{"formula": "surface reaction *BF → *B + *F on the Mo(321) surface already carrying 23.4 boron atoms per nm²", "case": "in-plane cell area 1.11 nm²", "xc": "r2SCAN+rVV10//rev-vdW-DF2", "remark": "the same calculation in rev-vdW-DF2 missed its lab check on clean surfaces' barriers; the surface itself rearranges; the layer rearranges into a lower form than its reference; the layer has a lower arrangement that the search missed", "E_TS − E(separately adsorbed products) [eV]": 0.58}
{"formula": "bond-breaking step RuO3* → RuO2* + O* on carbon-precovered ruthenium (0001), 3.9 C nm⁻²", "case": "in-plane cell area 1.02 nm²", "xc": "r2SCAN+rVV10//rev-vdW-DF2", "remark": "the same calculation in rev-vdW-DF2 missed its lab check on clean surfaces' barriers; the layer rearranges into a higher form than its reference, and a lower one may exist; the search may have missed a lower arrangement of the layer", "E_TS − E(separately adsorbed products) [eV]": 0.85}
{"formula": "dissociation of adsorbed CCHC to adsorbed CHC and C on the Rh(111) surface with atomic oxygen preadsorbed at a coverage of 13.9 nm⁻²", "case": "in-plane cell area 1.01 nm²", "xc": "r2SCAN+rVV10//rev-vdW-DF2", "remark": "the same calculation in rev-vdW-DF2 missed its lab check on clean surfaces' barriers; an adsorbed atom has sunk below the surface; the saddle has no imaginary mode on a rigid slab; the surface itself rearranges; the layer rearranges into a higher form than its reference, and a lower one may exist; the barrier may be too low, as DFT didn't follow the whole path; the slab's lower magnetic state isn't used", "E_TS − E(separately adsorbed products) [eV]": 2.69}
{"formula": "reaction AlH(CH3)2* → Al(CH3)2* + H* on Al-terminated θ-CuAl2(001) precovered with 2.2 acac per nm²", "case": "1.83 nm² cell, acac: acetylacetonate", "xc": "RPBE//rev-vdW-DF2", "remark": "the surface itself rearranges; the layer has a lower arrangement that the search missed; counts from the reactant's rearranged layer", "E_TS − E(separately adsorbed products) [eV]": 0.03}